DFT results

Ru (P6_3/mmc, #194), pair of substitutional nickel (replacing ruthenium) and interstitial oxygen atoms, periodic simulation cell of 96 sites
functional: DFT-r2SCAN
remark: not checked against measurements
binding energy (most stable structure identified, positive for attraction and negative for repulsion): 0.745 eV

Mo (Im-3m), O-P pair (interstitial O and P on Mo's site), 108-site supercell, 2.81 Å apart, sharing no host neighbours, O beside 5 Mo
functional: PBEsol on rescaled r²SCAN geometries
remark: not checked against measurements; the interaction reaches far, so further shells and periodic images may matter
pair binding energy (positive when binding is favorable): 0.599 eV